Q: What does r²SCAN give for Rh (fcc) sigma-3 (112)[1-10] symmetric tilt grain boundary containing Si (most stable site, one solute atom per 0.71 nm²)?
A: The smallest Si-Rh spacing around the Si solute is 2.52 Å, the Si solute charge from Bader analysis is 0.73 e and the Voronoi volume of the Si solute is 13.0 Å3.

Task: estimate the r²SCAN result for interfacial Si in the Rh(111)/Ti-TiN(111) coincidence interface (Ti-terminated TiN) (most stable site, one solute atom per 1.00 nm², matched at 16:13 surface cells, rotated by 13.9°, TiN strained by -0.4% and -0.4%) (remark: an idealized interface, with no sites tried inside the TiN).
Answer: smallest Si-Rh spacing around the Si solute 2.60 Å, Si solute charge from Bader analysis 0.59 e, μ_Hirshfeld(Si solute) 0.00 μ_B and Voronoi volume of the Si solute 13.6 Å3